DFT results

CsLiZn2H6 (C2/c) by r²SCAN => Bader partial charge averaged over Cs sites 0.85 e, Bader partial charge averaged over Li sites 0.87 e, Bader partial charge averaged over Zn sites 0.71 e, Bader partial charge averaged over H sites -0.52 e